When RuWO4(211) [No. 113] is calculated with DFT (r2SCAN) (remark: may be polar), the E_surf is 1.43 J m-2.
We ran r2SCAN+rVV10 on MnGeS3 [No. 5] and found that its mean atomic volume is 22.2 Å³ per atom.